Simulation summary

compound, system, method, remark, distance of the leaving Si from the Si under attack [Å], Si–O_mol distance at the attacked Si [Å], interatomic distance between the reacting molecule's O and the migrating H [Å], distance of the transferred hydrogen atom from the leaving silicon atom [Å]
amorphous SiOₓ with x = 1.5 (modelled as Si44O66), "reaction Si-Si + H2O → Si-OH + H-Si of one molecule with one Si-Si bond, at one 2.33 Å bond picked as typical, with the attacked Si bonded to 3 O and 1 Si, and the leaving Si to 1 O and 3 Si at angles of 104°, 108° and 114° to the bond, in the product", r2SCAN+rVV10, the glass is a bond-switching model, 3.79, 1.61, 4.07, 1.51